Simulation summary

r²SCAN+rVV10 with HSE06 band edges gives monoclinic niobium diarsenide (001)/monoclinic tantalum pentoxide (100) (remark: this method failed a lab check: a barrier's change between two metals on one substrate) an electron barrier of 0.446 eV and a hole barrier of 4.24 eV.
r²SCAN predicts that FeCo6Ga3 (P21/m) has a formation energy of -0.15 eV per atom.
r²SCAN+rVV10 predicts that Cr(110) on HfO2(101) (tetragonal zirconia structure) has a spacing of 1.20 Å.
r²SCAN+rVV10 gives cubic NdPt$_2$ (111)/hexagonal boron nitride (0001) (remark: this method failed a lab check: work of separation) a work of separation of 0.591 J/m².
r²SCAN gives magnesium deposited on In$_2$AsP (001) an interface energy of -0.503 J/m².
r²SCAN+rVV10 with HSE06 band edges gives trigonal lanthanum oxide (0001) on monoclinic lanthanum disilicate (001) a valence offset (film less substrate) of 0.829 eV and a conduction offset (film less substrate) of -0.845 eV.
r²SCAN predicts that amorphous HfTiO4 on 4H-SiC (remark: a learned potential made the glass) has an insulator density of 6.18 g/cm³ and an insulator's optical permittivity of 4.40.
r²SCAN+rVV10 with HSE06 band edges gives 1L WSi$_2$N$_4$ supported on lead (111) (remark: this method failed a lab check: a barrier's change between two contacts, against spectra) an electron barrier of 0.648 eV and a hole barrier of 2.05 eV.
r²SCAN+rVV10 gives Ti$_8$ON$_7$ (Fm$\bar{3}$m) a work of adhesion to Cu(111) by r2SCAN+rVV10 of 2.02 J/m² and a wetting ratio with Cu(111) by r2SCAN+rVV10 of 0.54.
r²SCAN+rVV10 predicts that cubic gold (111)/orthorhombic Cu$_2$CdSiSe$_4$ (010) has a shortest distance across of 2.58 Å and an interface dipole of 0.559 eV.
r²SCAN+rVV10 gives F-43m BeTe(110) on R-3m CdCN2(11-20) a work of separation of 1.08 J/m², a shortest distance across of 1.66 Å and an interface dipole of 1.52 eV.
r²SCAN+rVV10 with HSE06 band edges gives F-43m GaAs(110) on Fm-3m CdF2(110) a valence offset (film less substrate) of 4.85 eV and a conduction offset (film less substrate) of 0.927 eV.
r²SCAN+rVV10 gives a bilayer with Mo$_x$W$_{1-x}$Te$_2$ (x = 0.25) on top of platinum disulfide a binding energy of 16.0 meV/Å², a spacing of 3.60 Å and an interface dipole of -0.165 eV.
r²SCAN+rVV10 with HSE06 band edges predicts that orthorhombic calcium orthostannate (010) on monoclinic ScAl$_3$N$_4$ (010) [wurtzite (11-20)], coincidence cell 2 has a valence offset (film less substrate) of -1.73 eV and a conduction offset (film less substrate) of -2.30 eV.
r²SCAN gives aluminum nitride a bulk modulus of 210 GPa. Measurements on AlN (P63mc) find a bulk modulus of 210 GPa (wurtzite, 300 K, adiabatic, derived from single-crystal stiffnesses).
r²SCAN+rVV10 with HSE06 band edges gives Pnnm InS(100) on Pm-3m SrZrO3(100) a valence offset (film less substrate) of -1.15 eV and a conduction offset (film less substrate) of -4.11 eV.
r²SCAN+rVV10 with HSE06 band edges predicts that Fm-3m Al(100) on P4/nmm ThOTe(001) (remark: this method failed a lab check: a barrier's change between two metals on one substrate) has an electron barrier of -0.189 eV and a hole barrier of 0.730 eV.
r²SCAN+rVV10 gives Pm-3m YZn(110) on P-3m1 CaO2H2(0001) a shortest distance across of 1.74 Å and an interface dipole of 3.19 eV.
r²SCAN+rVV10 with HSE06 band edges predicts that orthorhombic chromium monoboride (111)/orthorhombic AlGaN$_2$ (010) [wurtzite (10-10)] (remark: this method failed a lab check: a barrier's change between two metals on one substrate) has an electron barrier of 1.81 eV and a hole barrier of 2.58 eV.
r²SCAN predicts that Na$_2$Sr$_6$Ni (Fm$\bar{3}$m) has a mass that the first step takes up as Mg of 1.9 %.
r²SCAN+rVV10 gives cubic zinc sulfide (110)/orthorhombic La$_3$TaO$_7$ (001) a work of separation of 1.09 J/m², a shortest distance across of 1.98 Å and an interface dipole of 2.03 eV.
r²SCAN+rVV10 predicts that cubic silicon (111)/monoclinic scandium disilicate (110) has a work of separation of 1.25 J/m², a shortest distance across of 1.77 Å and an interface dipole of 1.28 eV.
r²SCAN+rVV10 with HSE06 band edges gives P42/nmc Zn3P2(100) on Fm-3m K2SiF6(110) a valence offset (film less substrate) of 6.33 eV and a conduction offset (film less substrate) of -2.70 eV.
r²SCAN+rVV10 gives tetragonal Sm$_2$O$_2$Te (101)/cubic silicon (111) a shortest distance across of 1.71 Å.